HfZr$_2$N [Cmc2$_1$], partner: GaN(10-10), face: (0 2 1) by r2SCAN+rVV10 → work of adhesion to GaN(10−10) by r2SCAN+rVV10 3.82 J/m², wetting ratio with GaN(10−10) by r2SCAN+rVV10 0.79